r2SCAN+rVV10 gives CaAg₂F₆ [P1̄] a mean Ag on-site force constant of 197 N/m, a mean Ca on-site force constant of 126 N/m and a mean F on-site force constant of 92 N/m. DFT-r2SCAN predicts that Li₃Y₃HfS₈ [R3̄m] has a mean Li on-site force constant of 17 N/m, a mean Y on-site force constant of 147 N/m, a mean Hf on-site force constant of 179 N/m and a mean S on-site force constant of 110 N/m. DFT-r2SCAN predicts that wurtz-kesterite Ag₂FeSiS₄ has a mean Ag on-site force constant of 45 N/m, a mean Fe on-site force constant of 121 N/m, a mean Si on-site force constant of 280 N/m and a mean S on-site force constant of 153 N/m. DFT-r2SCAN gives Na₂Mg₂AsP [P4mm] a mean Na on-site force constant of 25 N/m, a mean Mg on-site force constant of 101 N/m, a mean As on-site force constant of 102 N/m and a mean P on-site force constant of 100 N/m. DFT-r2SCAN predicts that LaFeN₂ [P3₁21] has a mean La on-site force constant of 154 N/m, a mean Fe on-site force constant of 292 N/m and a mean N on-site force constant of 180 N/m. DFT-r2SCAN gives Sm4Ge3S12 [R3c] a mean Sm on-site force constant of 112 N/m, a mean Ge on-site force constant of 265 N/m and a mean S on-site force constant of 132 N/m. DFT-r2SCAN gives Mo2Co21B6 [Fm-3m] a mean Mo on-site force constant of 203 N/m, a mean Co on-site force constant of 204 N/m and a mean B on-site force constant of 184 N/m. DFT-r2SCAN gives CsCl-type RuSi [Pm3̄m] a mean Ru on-site force constant of 264 N/m and a mean Si on-site force constant of 156 N/m.